Simulation summary

formula; space group; system; theory; remark; result
gas-phase dissociative ionization e⁻ + AlH(OMe) → AlH⁺ + OCH3 + 2 e⁻; -; -; B2GP-PLYP-D3(BJ)//ωB97X-D3(BJ); not checked against measurements; thermochemical threshold E_th(0 K) 11.61 eV
vacancy of Sn beside a vacancy of S in free-standing monolayer 1T-SnS2; -; -; rev-vdW-DF2; "one charge is never the lowest in HSE06 (negative U); such values missed their lab check"; "charge-state transition level (+2/+1) referenced to the VBM 0.40 eV; charge-state transition level (+2/+1) under the CBM 1.08 eV; defect level ε(+2/+1) with respect to the vacuum level -6.54 eV; charge-state transition level (+1/0) referenced to the VBM 0.65 eV; charge-state transition level (+1/0) under the CBM 0.84 eV; defect level ε(+1/0) with respect to the vacuum level -6.30 eV"
HfZrO4; Pc; W on Hf's site next to interstitial H, an ordered alloy, in its lowest form at each charge; DD-r2SCAN; "the supercell may bias an open shell's anisotropy; not checked against measurements"; "slope of defect formation energy vs. (001) biaxial tensile strain, charge state -1, Fermi level at VBM 11 meV/%; strain sensitivity of the charged-state formation energy at the VBM, q = -1, uniaxial tensile stress along [100], signed per unit tensile strain 41 meV/%"
isolated system of one neutral fluorine atom and one neutral indium atom; -; ΔE = E_pair − ΣE_atom, lowest electronic state identified; scalar-relativistic r2SCAN; not checked against measurements; "two-body interaction energy at 0.5 Å separation 884.0 eV; two-body interaction energy at 0.6 Å separation 493.0 eV; two-body interaction energy at 0.7 Å separation 289.3 eV; two-body interaction energy at 0.8 Å separation 176.8 eV; two-body interaction energy at 0.9 Å separation 111.3 eV; two-body interaction energy at 1 Å separation 70.69 eV"
PtSi; Pnma; (111) surface, outer planes as cut: Si/Pt/Pt/Si at depths of 0.0/0.8/1.1/1.9 Å, axes: 5.7 × 3.6 × 6.0 Å; r2SCAN+rVV10//rev-vdW-DF2; "not checked against measurements; the surface reconstructs far from this termination"; surface energy per unit area 1.74 J/m²
reaction SiHClI2(g) + e⁻ → SiClI2(g) + H⁻(g); -; -; CCSD(T)//ωB97X-D3(BJ); not checked against measurements; thermochemical threshold E_th(0 K) 2.94 eV
organosilicate glass (SiCOH) with CH3/Si = 2/3 (Si27C18O45H54 model); -; reaction Si-CH3 + HBr → Si-Br + CH4 of one molecule with one Si-CH3 bond, one bond chosen for product stability, 1.85 Å long, coordination 3 O + 1 C at the attacked Si and 3 H + 1 Si at the leaving C, angles to the bond at that C 111°, 111°, 111°; PBE0-D3(BJ) on r2SCAN+rVV10 geometries; "barely checked against measurements; the glass is a bond-switching model; probably about 0.2 eV too low, to judge by coupled cluster on molecules"; "saddle-point energy (isolated molecule + pristine glass taken as zero) 1.59 eV; energy barrier relative to the most stable pre-reaction complex at the bond 1.69 eV"
short-circuited CoSi2(111)/Al0.75Y0.25N(0001)/CoSi2(111) capacitor with a wurtzite film and Si-terminated electrodes; -; 8 cation planes thick, ordered alloy with zigzag chains of the rarer cation, fluorite-type CoSi2 strained to fit the film, abrupt single-domain model; RPBE on r2SCAN+rVV10 geometries; "the same calculation in HSE06 missed its lab check; an electrode reconstructed"; "electron Schottky barrier height with polarization pointing away from the interface 0.72 eV; electron barrier height for polarization directed toward the interface 1.26 eV; depth of the valence-band maximum below the electrode Fermi level (P away from the interface) 2.14 eV; hole SBH at the interface on the head side of the polarization vector 1.60 eV"
the reaction Ta(NH)I* → TaI* + NH* on N-terminated ε-TaN(10-11); -; -; harmonic transition-state theory on RPBE//rev-vdW-DF2; the saddle has no imaginary mode on a rigid slab; "log10(k_f/s⁻¹) at 200 °C 2.6; log10(k_f/s⁻¹) at 300 °C 4.3; log10(k_f/s⁻¹) at 400 °C 5.6; log10 of the reverse reaction rate per site in s⁻¹ at unit coverages and 300 °C 7.4"
isolated system of one neutral fluorine atom and one neutral cobalt atom; -; different orbitals for different spins, lowest state found; scalar-relativistic Hartree-Fock; unlike r2SCAN's; "difference between the numbers of majority- and minority-spin electrons at 0.35 Å 0.00; difference between the numbers of majority- and minority-spin electrons at 1.3 Å 4; difference between the numbers of majority- and minority-spin electrons at 1.4 Å 4; difference between the numbers of majority- and minority-spin electrons at 1.5 Å 4"
the gas-phase dissociative electron attachment e⁻ + Si(tBu)F3 → Si(tBu)F2 + F⁻; -; -; ωB97M-V//ωB97X-D3(BJ); not checked against measurements; thermochemical threshold E_th(0 K) 3.69 eV
gaseous Pd(allyl)H⁻; -; doublet, anion of: (allyl)hydridopalladium; ωB97X-D3(BJ); -; "min. Pd-C distance (centre to ligand) 2.151 Å; maximum centre-to-ligand Pd–C distance 2.311 Å; center–ligand internuclear distance R(Pd–H) 1.658 Å; H-Pd-allyl angle 149 degrees"